Simulation summary

Calculations on MoCl5(ads) → MoCl4(ads) + Cl(ads) on Mo(110) at a NH precoverage of 5.3 nm⁻² (A = 1.12 nm²) with rev-vdW-DF2 (remark: the layer rearranges into a higher form than its reference, and a lower one may exist; further bonds break past the saddle) yield a Mo-Cl bond length in the transition state (breaking bond) of 3.14 Å, a modulus of the imaginary harmonic frequency of the transition structure on a rigid slab of 59 cm⁻¹, a net Bader charge of the adsorbate at the transition state of -1.95 e and a zero-point energy correction to the forward activation energy of -0.01 eV.